Calculated properties

[r²SCAN ΔSCF on r²SCAN+rVV10 geometries] Ru(0001) (clean surface), surface Ru atom (bonded to 9 Ru, and to C of the adsorbate; 0.2 Å above the adsorbate-free surface's top heavy atom; one of 2 alike) beside the adsorbed product of the step W(CO)6 → W(CO)5* + CO*, θ = 0.99 nm⁻² (remark: its lab check passed, but had no case like this; the product may have lower forms): Ru 3d5/2 core-level binding energy (CLBE, Fermi-level reference, aligned to one measured peak) = 279.66 eV, Ru 3d5/2 binding energy shift relative to the substrate peak = -0.33 eV, initial-state component of the Ru 3d5/2 binding energy shift with respect to the substrate line = -0.31 eV, ΔBE_final(Ru 3d5/2) vs. substrate peak = -0.02 eV